Calculated properties

compound  symmetry  system  experimental value  method  remark  result
HP-Bi2O3  -  substitutional Pd impurity at the Bi site (5-fold site), 6.25% Pd  -  r2SCAN  -  cell spin magnetic moment 1 Bohr magnetons; max. atomic spin moment m_s 0.503 Bohr magnetons
rhombohedral Y8CSe3S4  R-3m, no. 166  neutral Se vacancy defect, 32-atom cell  -  PBEsol  -  N(E) within ~0.4 eV of E_F 0.356 states/eV per atom
stannite Cu2ZnSiTe4  I-42m  Pb substituting for Cu, 1 in 8  -  SevenNet-l3i5 (machine-learned potential)  -  energy of substitution 0.7 eV
trigonal Hf3V2Se9Te  P3m1, no. 156  -  -  HISS  -  max. atomic spin moment m_s 1.934 Bohr magnetons
orthorhombic Ba3Au3In6SiGe2  Fmm2, no. 42  -  -  WC  doubtful: it includes the strain energy of another functional's geometry  mixing energy relative to BaAuIn2Ge and BaAuIn2Si in the I4mm structure 0.032 meV per atom
cubic Mn2FeSn  F-43m, no. 216  (110) slab, 4.2 Å film  -  PET-OMat-S (machine-learned potential)  -  surface energy γ 1.3 J/m2
Co2HfSi2  I4/mmm  La substituting for Hf, 1 in 5  -  BLYP  -  N(E) within ~0.4 eV of E_F 0.603 states/eV per atom
orthorhombic TiTe  Pnma, no. 62  (100) slab, 10.1 Å film  -  HSE06  doubtful: it includes the strain energy of another functional's geometry  surface energy γ 1.5 J/m2
orthorhombic Mg3MnO4  Cmmm, no. 65  -  -  HISS  -  calculated width of the largest electronic gap close to E_F 5.132 eV; calculated energy of the lowest unoccupied state relative to the highest occupied state 5.132 eV; max. atomic spin moment m_s 4.430 Bohr magnetons
Ta2CN  P-3m1  F substituting for N, 1 in 8  -  r2SCAN  -  lattice parameter a 3.021 Å; c-axis length 11.58 Å; average distance from the dopant site to its 6 nearest neighbors 2.437 Å; atomic volume change ΔΩ/Ω_0 1.520 %
tetragonal CaRu2C2  I4/mmm, no. 139  (100) slab, 3.8 Å film  -  PBEsol  -  work function φ 4.3 eV
tetragonal ZrO2  P42/nmc, no. 137  substitutional Ir impurity at the Zr site, 1 in 16  -  r2SCAN  -  cell spin magnetic moment 1 Bohr magnetons; max. atomic spin moment m_s 0.570 Bohr magnetons
tetragonal MgInAlTe4  I-4, no. 82  substitutional Cd impurity at the In site, 1 in 5  -  SevenNet-l3i5 (machine-learned potential)  -  energy of substitution -0.1 eV
trigonal Sc2HfRu3  P-3m1, no. 164  substitutional Pd impurity at the Ru site (next to 1 Hf and 7 Sc), 1 in 18  -  PBEsol  -  energy of substitution -1.2 eV
monoclinic Mn2Ni4Zn3  C2/m, no. 12  (001) slab, 14.7 Å film  -  r2SCAN  -  magnetic moment per atom 0.9 μB per atom
Nb6AsPS12  Pm  -  -  WC  -  N(E) within ~0.4 eV of E_F 0.457 states/eV per atom
hexagonal MgScNi  P-62m, no. 189  -  -  r2SCAN+rVV10  -  N(E) within ~0.2 eV of E_F 0.861 states/eV per atom
tetragonal TaSiC2  P-4m2, no. 115  substitutional Nb impurity at the Ta site, 1 in 8  -  HSE06  doubtful: it includes the strain energy of another functional's geometry  energy of substitution 0.2 eV
ScSe2  -  thin film exposing the (001) face, about 10 Å thick, with S for the outermost Se  -  HSE06  -  ionization potential (IP) 6.1 eV
Mo  -  thin film exposing the (001) face, about 8 Å thick, with W for the outermost Mo  -  HSE06  -  N(E) within ~0.2 eV of E_F 0.619 states/eV per atom
Sc2Rh5CuB2  P4/mbm  C substituting for B, 1 in 8  -  HSE06  -  N(E) within ~0.4 eV of E_F 0.324 states/eV per atom
tetragonal Pd5Ni  P4/mmm, no. 123  (110) slab, 7.7 Å film  -  BEEF-vdW  doubtful: it includes the strain energy of another functional's geometry  surface energy γ 1.5 J/m2
tetragonal MnCoSi2  P4/mmm, no. 123  neutral Co-on-Si antisite, 32-atom cell, from the pure elements  -  PET-OMat-S (machine-learned potential)  -  formation enthalpy 0.7 eV
Mg5ZnN4  Pmmn  -  -  HSE06  -  calculated width of the largest electronic gap close to E_F 2.054 eV; calculated energy of the lowest unoccupied state relative to the highest occupied state 2.054 eV
tetragonal Ti2Pt  I4/mmm, no. 139  -  -  EAM (force field)  -  incompressibility 148 GPa
orthorhombic GaB4As5  Imm2, no. 44  (100) slab, 6.9 Å film  -  PBEsol+D3(BJ)  doubtful: it includes the strain energy of another functional's geometry  surface energy γ 1.6 J/m2
tetragonal ZnGa3Al12  P4/mmm, no. 123  neutral Al vacancy defect (site 4 of 5), 32-atom cell, from the pure elements  -  r2SCAN  doubtful  formation enthalpy 0.3 eV
hexagonal RhCo3  P63/mmc, no. 194  -  -  MACE-MPA-0 (machine-learned potential)  -  incompressibility 201 GPa
Co  Fm-3m  (111) surface, 10.0 Å film  Co (Fm-3m): mean surface energy = 2.282 J/m² (high temperature, near melting point)  TM  doubtful: it includes the strain energy of another functional's geometry  surface energy γ 2.8 J/m2
ScAsS  P4/nmm  neutral S vacancy, 48-atom cell  -  r2SCAN+D3(BJ)  doubtful: the moment doesn't fit the electron count, so bands are partly filled on this k-mesh  cell spin magnetic moment 0.919 Bohr magnetons; max. atomic spin moment m_s 0.078 Bohr magnetons
orthorhombic TaMoS3Se  Pmc21, no. 26  two-dimensional crystal, 1 layer  -  HSE06+D3(BJ)  doubtful: it includes the strain energy of another functional's geometry  formation energy -0.9 eV atom⁻¹
monoclinic Ca3V2O8  C2/m, no. 12  -  -  LDA  -  average electron effective mass 1.75 mₑ